[r2SCAN+U] Mn₈Ca₇SrO₂₃ [Pm]: spontaneous magnetization = 0.71 T, spin polarization ratio at the Fermi level = 100 %
[r²SCAN] Sc₄La₂Ge₃O₂ [I4/mmm]: reflectance at 450 nm = 39 %, reflectance at 550 nm = 41 %, reflectance at 633 nm = 39 %, reflectance at 650 nm = 39 %
[r²SCAN] Pt₃RuY₂Si₄ [P-4m2]: modulus of rigidity (G) = 77.4 GPa, Young's modulus E = 202 GPa, Poisson's ratio = 0.31, crystal density = 9.61 g/cc, hydrostatic bulk modulus = 174 GPa, universal elastic anisotropy (A_U) = 0.05
[HSE06] C₆H₇BrO₄ [P2₁]: calculated bandgap = 5.4 eV
[r2SCAN+U+rVV10] Mo₂K₃Cl₉ [P6₃/m]: principal EFG component V_zz at the Mo site = -0.025 ×10²¹ V/m², EFG asymmetry parameter η at the Mo site = 0.00, Mo quadrupolar coupling constant C_Q (absolute value) = 0.013 MHz, frequency of the uppermost Mo NQR line = 0.004 MHz
[r²SCAN] Pd₂BaP₂ [P4/mmm] (remark: metallic, and in good metals electrons carry most of the heat): electronic heat conductivity λ_e at room temperature by the Wiedemann–Franz–Lorenz law = 42 W/m-K, Pugh's ductility index (B/G) = 2.00, longitudinal sound velocity v_L = 4.11 km s⁻¹, v_t = 2.25 km s⁻¹, average acoustic velocity = 2.51 km s⁻¹, θ_Debye = 271 K, κ_L,min = 0.63 W/m-K
[r²SCAN] Al₅Ir₄Nb [P4/mmm]: mean Bader atomic volume of niobium = 18.7 Å3, mean Bader atomic volume of iridium = 23.3 Å3, mean Bader atomic volume of aluminum = 5.7 Å3
[r2SCAN+rVV10] SrGe5Br12 [C2/m]: conduction-band effective mass = 0.49 m_e